DFT results

HSE06 ΔSCF on r²SCAN+rVV10 geometries predicts that a surface Si atom (bonded to 3 Si, and to Se of the adsorbate; 0.3 Å below the adsorbate-free surface's top heavy atom) beside reacted H2Se (split into HSe (on Si) and H (on Si)) on clean (100) surface of silicon with p(2×2) ordering of buckled dimers (adsorbed at a surface density of 0.85 × 10¹⁴ per cm²) (remark: its lab check passed, but had no case like this; other products may be lower) has a Si 2p3/2 binding energy (referenced to the vacuum level of the adsorbate-free surface, calibrated to one measured line) of 104.54 eV and a XPS chemical shift of Si 2p3/2 from the substrate component of 0.25 eV.

PBEsol ΔSCF on r²SCAN+rVV10 geometries gives a surface Si atom (bonded to 3 O, and to S of the adsorbate; 1.7 Å below the adsorbate-free surface's top heavy atom) beside the adsorbed product of the step OH* + EtSH → SEt* + H2O on amorphous SiO₂ with 4.1 OH groups/nm² (adsorbed at a surface density of 0.69 × 10¹⁴ per cm²) (remark: its lab check passed, but had no case like this; one small patch, and a learned potential made the glass; the surface is metastable, as it has a lower form; the product may have lower forms) a Si 2p3/2 binding energy (referenced to the vacuum level of the adsorbate-free surface, calibrated to one measured line) of 108.15 eV and a XPS chemical shift of Si 2p3/2 from the substrate component of -0.44 eV.